Simulation summary

pre-reaction complex for the gas-phase abstraction reaction Ga(C2H5)3 + OH → Ga(C2H4)(C2H5)2 + H2O, S = 1/2 by ωB97X-D3(BJ) -> C-H distance (bond that the reaction breaks) 1.10 Å, C-H Mayer bond order (bond that the reaction breaks) 0.97, O-H distance (bond that the reaction forms) 2.95 Å, O-H Mayer bond order (bond that the reaction forms) 0.00
an interstitial O2 molecule in amorphous In-Ga oxide (In:Ga = 3:1), at a site beside a void where it rests at charge 0 as a triplet O2 molecule, with O bonded to In at 2.64 Å, and O bonded to no metal by DD-PBE0 (remark: a learned potential made the glass; not checked against measurements, and a related check on crystals missed; one site in one model) -> transition level below conduction band (0/-2) 0.67 eV, transition level below conduction band (0/-1) 0.84 eV, transition level below conduction band (-1/-2) 0.51 eV
gas-phase dissociative ionization e⁻ + BCl(OiPr) → B(OiPr)⁺ + Cl + 2 e⁻ by ωB97M-V//ωB97X-D3(BJ) (remark: not checked against measurements) -> thermochemical threshold energy at 0 K 11.68 eV
4H-CSi, nitrogen incorporated on the carbon sublattice neighboring an interstitial oxygen atom, 4H polytype, charge -1, Cs symmetry, atom: the defect's O, with 3 Si as neighbours by DFT-r2SCAN (remark: further local modes may be missing) -> on-site force constant (stiffest axis, with all other atoms held) 44.6 eV/Å², on-site force constant (middle axis, with all other atoms held) 29.5 eV/Å², on-site force constant (softest axis, with all other atoms held) 12.6 eV/Å²
non-crystalline In-Ga oxide of metal composition In:Ga = 2:1, In atom (bonded to 6 O at 2.13 to 2.55 Å), quenched sample no. 1, free of defects by HSE06 on r²SCAN geometries (remark: such values missed their lab check, which had only other elements; a learned potential made the glass) -> quadrupole coupling C_Q of ¹¹⁵In 192 MHz
H-transfer step from adsorbed CH2CC to the Ru(10-11) surface, CH2CC* → CHCC* + H* by rev-vdW-DF2 -> C-H distance in the transition state (breaking bond) 1.56 Å, magnitude of the transition state's imaginary frequency (rigid slab) 882 cm-1, net Bader charge on the adsorbate in the transition state -0.88 e, zero-point correction to the forward barrier -0.17 eV
splitting of chemisorbed SiClI into adsorbed SiI and a chlorine adatom on Si-terminated NbSi2(10-12) by rev-vdW-DF2 -> Cl-Si distance in the transition state (breaking bond) 2.52 Å, magnitude of the transition state's imaginary frequency (rigid slab) 93 cm-1, net Bader charge on the adsorbate in the transition state -0.54 e, zero-point correction to the forward barrier -0.01 eV
amorphous InGaZnO4 (cooled at 3 K/ps), O atom (bonded to 1 In and 4 Zn at 1.96 to 2.40 Å), defect-free, quenched sample 5 by HSE06 on r²SCAN geometries (remark: such values missed their lab check; a learned potential made the glass) -> quadrupole coupling C_Q of ¹⁷O -2.19 MHz